Simulation summary

| compound | space group | theory | result | experiment |
|---|---|---|---|---|
| spinel Cd2SiO4 | - | a calculation of effective masses (r2SCAN on HSE06's structure, without spin-orbit coupling) | mean hole mass 1.66 mₑ; density-of-states mass of the electrons 0.30 mₑ; electron mass in the lightest direction 0.30 mₑ; electron mass in the heaviest direction 0.30 mₑ; electrons' distance to the next band at their edge 2.04 eV; density-of-states mass of the holes 3.29 mₑ | - |
| LiSrSb | No. 62 | a calculation of effective masses (r2SCAN on HSE06+D3's structure, without spin-orbit coupling) | mean hole mass 0.33 mₑ; density-of-states mass of the electrons 0.63 mₑ; electron mass in the lightest direction 0.21 mₑ; electron mass in the heaviest direction 1.35 mₑ; electrons' distance to the next band at their edge 0.57 eV; density-of-states mass of the holes 0.40 mₑ | - |
| MoSBr | F-43m | r2SCAN+rVV10, averaged at 300 K | mean hole mass 12.809 mₑ | - |
| A-La2O3 | - | r2SCAN, averaged at 300 K | mean hole mass 2.43 mₑ | - |
| Cs3Bi2Br9 perovskite | - | r2SCAN+rVV10, averaged at 300 K | mean hole mass 1.25 mₑ | - |
| Li2CaGeO4 | No. 121 | a calculation of effective masses (r2SCAN on HSE06's structure, without spin-orbit coupling) | mean hole mass 3.14 mₑ; density-of-states mass of the electrons 0.49 mₑ; electron mass in the lightest direction 0.41 mₑ; electron mass in the heaviest direction 0.54 mₑ; electrons' distance to the next band at their edge 2.05 eV; density-of-states mass of the holes 3.55 mₑ | - |
| defect chalcopyrite HgIn2Se4 | - | r2SCAN, averaged at 300 K | mean hole mass 0.74 mₑ | - |
| Sr2ScO3Cl | No. 129 | r2SCAN+rVV10, averaged at 300 K | mean hole mass 1.75 mₑ | - |
| beta-GaSe | No. 194 | r2SCAN, averaged at 300 K | mean hole mass 0.35 mₑ | hole mass 0.2 m_e (hexagonal, along c) |
| CsCd4Sb2I3 | No. 115 | r2SCAN+rVV10, averaged at 300 K | mean hole mass 0.52 mₑ | - |
| LiCrSn2Se6 | C2/m | r2SCAN+rVV10, averaged at 300 K | mean hole mass 0.91 mₑ | - |
| Ga2Te3 | Imm2 | r2SCAN+rVV10, averaged at 300 K | mean hole mass 0.60 mₑ | Ga2Te3 (α, cubic, F-43m): hole mass 0.23 m_e |
| GeSi2N4 | P21/m | a calculation of effective masses (r2SCAN on HSE06's structure, without spin-orbit coupling) | mean hole mass 1.30 mₑ; density-of-states mass of the electrons 0.45 mₑ; electron mass in the lightest direction 0.34 mₑ; electron mass in the heaviest direction 0.74 mₑ; electrons' distance to the next band at their edge 0.34 eV; density-of-states mass of the holes 2.03 mₑ | - |
| NaSnAs | No. 186 | r2SCAN+rVV10, averaged at 300 K | mean hole mass 0.45 mₑ | - |
| KHf2N3 | No. 139 | PBE, averaged at 300 K | mean hole mass 0.592 mₑ | - |
| Cu2MgGeSe4 | No. 31 | r2SCAN+rVV10, averaged at 300 K | mean hole mass 0.76 mₑ | - |
| cubic perovskite BaSiO3 | Pm-3m | a calculation of effective masses (r2SCAN on HSE06's structure, without spin-orbit coupling) | mean hole mass 1.57 mₑ; density-of-states mass of the electrons 0.27 mₑ; electron mass in the lightest direction 0.27 mₑ; electron mass in the heaviest direction 0.27 mₑ; electrons' distance to the next band at their edge 3.80 eV; density-of-states mass of the holes 7.94 mₑ | - |
| Li2SnI6 | No. 162 | r2SCAN+rVV10, averaged at 300 K | mean hole mass 1.44 mₑ | - |
| Cu2SiSeS2 | No. 44 | r2SCAN, averaged at 300 K | mean hole mass 0.855 mₑ | - |
| cubic CsSnBr3 | Pm-3m | r2SCAN+rVV10, averaged at 300 K | mean hole mass 0.05 mₑ | - |
| Na3As-type Na3Sb | - | r2SCAN+rVV10, averaged at 300 K | mean hole mass 1.42 mₑ | - |
| Li6Ca2CdO6 | R-3 | r2SCAN, averaged at 300 K | mean hole mass 4.65 mₑ | - |
| Na2Sn2O3 | No. 155 | a calculation of effective masses (r2SCAN on HSE06's structure, without spin-orbit coupling) | mean hole mass 0.36 mₑ; density-of-states mass of the electrons 4.95 mₑ; electron mass in the lightest direction 1.08 mₑ; electron mass in the heaviest direction 2.84 mₑ; electrons' distance to the next band at their edge 0.59 eV; density-of-states mass of the holes 0.45 mₑ | - |
| MgSc2O4 | No. 62 | r2SCAN, averaged at 300 K | mean hole mass 2.34 mₑ | - |
| Ga4P3SCl | No. 31 | r2SCAN+D4, averaged at 300 K | mean hole mass 0.33 mₑ | - |
| Cu2SnS2 | No. 164 | r2SCAN, averaged at 300 K | mean hole mass 0.582 mₑ | - |
| Ca3BN3 | No. 123 | a calculation of effective masses (r2SCAN on HSE06's structure, without spin-orbit coupling) | mean hole mass 0.82 mₑ; density-of-states mass of the electrons 0.42 mₑ; electron mass in the lightest direction 0.32 mₑ; electron mass in the heaviest direction 0.50 mₑ; electrons' distance to the next band at their edge 0.84 eV; density-of-states mass of the holes 2.92 mₑ | - |
| Sr3AsN | No. 194 | a calculation of effective masses (r2SCAN on HSE06's structure, without spin-orbit coupling) | mean hole mass 0.30 mₑ; density-of-states mass of the electrons 0.17 mₑ; electron mass in the lightest direction 0.12 mₑ; electron mass in the heaviest direction 0.23 mₑ; electrons' distance to the next band at their edge 0.62 eV; density-of-states mass of the holes 0.37 mₑ | - |
| InSn2Ta3O10 | P4/mmm | r2SCAN, averaged at 300 K | mean hole mass 0.60 mₑ | - |
| InNbO3 | No. 148 | r2SCAN, averaged at 300 K | mean hole mass 0.57 mₑ | - |
| rock-salt ScN | No. 225 | r2SCAN+rVV10, averaged at 300 K | mean hole mass 0.42 mₑ | - |
| MoTe2 | No. 194 | a calculation of effective masses (r2SCAN on HSE06+D3's structure, without spin-orbit coupling) | mean hole mass 1.25 mₑ; density-of-states mass of the electrons 1.46 mₑ; electron mass in the lightest direction 0.40 mₑ; electron mass in the heaviest direction 0.46 mₑ; electrons' distance to the next band at their edge 0.96 eV; density-of-states mass of the holes 3.28 mₑ | - |